Within r2SCAN ΔSCF on r2SCAN+rVV10 geometries, a surface Mo atom (bonded to 2 O and 10 Mo, and to C of the adsorbate; 1.0 Å below the adsorbate-free surface's top heavy atom) beside reacted Hf(MeCp)2Me(OMe) (split into C13H17HfO (on Mo and O) and CH3 (on Mo)) on 0.5 ML O(3-fold hollow)/Mo(110)-(2×1) (coverage 0.55 per nm²) (remark: its lab check passed, but had no case like this; other products may be lower) is found to have a Mo 3d5/2 binding energy (referenced to the Fermi level, calibrated to one measured line) of 228.38 eV, a XPS chemical shift of Mo 3d5/2 from the substrate component of 0.48 eV, an initial-state term of ΔE<sub>B</sub>(Mo 3d5/2) relative to the substrate line of 0.56 eV and a Mo 3d5/2 XPS shift due to final-state effects, measured from the substrate's own peak of -0.08 eV.
A Mo atom (bonded to 6 C) of intact adsorbed Mo(CO)6 on bare Cu(100) slab (coverage 0.99 per nm²) was studied in RPBE ΔSCF on r2SCAN+rVV10 geometries (remark: its lab check passed, but had no case like this; its calibration, in a metal, may not carry over; at best metastable, as a reacted form is lower; less sure for a transition metal in a compound), where its Mo 3d5/2 binding energy (referenced to the Fermi level, calibrated to one measured line) equals 228.45 eV.
A Mo atom (in Cl4Mo; bonded to 4 Cl, and to 3 Ti of the surface) of the adsorbed product of the step MoCl5 → MoCl4* + Cl* on bare Ti(0001) slab (coverage 0.84 per nm²) was studied in RPBE ΔSCF on r2SCAN+rVV10 geometries (remark: its lab check passed, but had no case like this; its calibration, in a metal, may not carry over; the product may have lower forms; less sure for a transition metal in a compound), where its Mo 3d5/2 binding energy (referenced to the Fermi level, calibrated to one measured line) equals 227.35 eV.